First-principles data

At the GGA-PBE level, orthorhombic Sc-Zr-Ta-V compound ScZrTaV (space group #25) shows a formation enthalpy of 0.26 eV/atom.

At the rev-vdW-DF2 level, B3N2As (space group Cm) shows a formation enthalpy of -0.50 eV/atom.